DFT results

Q: What does r²SCAN give for RbTiCdAs₂ [Ibca]?
A: The ΔEf is -0.69 eV per atom.

Q: What does r2SCAN+U give for Cu₂NiF₈ [P2₁]?
A: The ΔEf is -1.83 eV per atom.

Task: estimate the r2SCAN+U result for SrZnNiO₃ [Pmmn].
Answer: ΔEf -1.95 eV per atom

Task: estimate the r2SCAN+U result for NiTeO3 [R-3].
Answer: ΔEf -1.21 eV per atom

Q: What does r2SCAN+rVV10 give for V₃Te₂ [I4/mmm]?
A: The ΔEf is -0.26 eV per atom.

Q: What does r²SCAN give for SrLaFeRuO₆ [P2₁]?
A: The ΔEf is -2.41 eV per atom.

Task: estimate the r2SCAN+rVV10 result for Cu₂AgP₂ [P1̄].
Answer: ΔEf -0.04 eV per atom

Task: estimate the r2SCAN+rVV10 result for ZrSn₂Se₆ [P3m1].
Answer: ΔEf -0.82 eV per atom

Experimentally, ZnO (zincite, P63mc) has a formation enthalpy of -348.3 kJ/mol (298 K).
Task: estimate the r²SCAN result for ZnO (zinc(II) oxide) [P6₃/mmc].
Answer: ΔEf -1.44 eV per atom

Q: What does r²SCAN give for SrRu₂O₄ [P2₁/m]?
A: The ΔEf is -1.59 eV per atom.

In the lab, CaTiO3 (orthorhombic perovskite, Pnma) shows a formation enthalpy of -1660.6 kJ/mol, or -3.4423 eV/atom (298 K).
Q: What does r²SCAN give for cubic CaTiO3 [Pm-3m]?
A: The ΔEf is -3.38 eV per atom.

Task: estimate the r²SCAN result for ScZr₄Ti₃Fe₁₆ [P3m1].
Answer: ΔEf -0.20 eV per atom

Task: estimate the r²SCAN result for Pt₃RhO₅ [Pm].
Answer: ΔEf -0.58 eV per atom

Task: estimate the r2SCAN+rVV10 result for NiRh4Bi5 [Cmcm].
Answer: ΔEf -0.11 eV per atom

Task: estimate the r²SCAN result for Ta₂MoFe₆ [R3̄m].
Answer: ΔEf -0.03 eV per atom

Q: What does r²SCAN give for Al7C [P3]?
A: The ΔEf is -0.01 eV per atom.

Task: estimate the r²SCAN result for Pb₂HgF₆ [Cmce].
Answer: ΔEf -2.23 eV per atom

Task: estimate the r2SCAN+rVV10 result for ZnAu3GaSe4 [P2/m].
Answer: ΔEf -0.22 eV per atom

Task: estimate the r²SCAN result for La₂HfO₄ [R3m].
Answer: ΔEf -3.41 eV per atom

Q: What does r²SCAN give for Pt₁₆B₁₅N₁₀ [P4̄] (no spin)?
A: The ΔEf is -0.43 eV per atom.

Task: estimate the r2SCAN+rVV10 result for Cs₈CrO₅(N₃)₃F [P1].
Answer: ΔEf -1.14 eV per atom

Q: What does r²SCAN give for Cu₂Zr₂O₅ [P1̄]?
A: The ΔEf is -2.49 eV per atom.

Measurements on MnO2 (pyrolusite, P42/mnm) find a formation enthalpy of -520.03 kJ/mol (298 K).
Q: What does r²SCAN give for hollandite-type manganese dioxide?
A: The ΔEf is -1.99 eV per atom.

Q: What does r²SCAN give for La₇B [P2₁/m]?
A: The ΔEf is -0.10 eV per atom.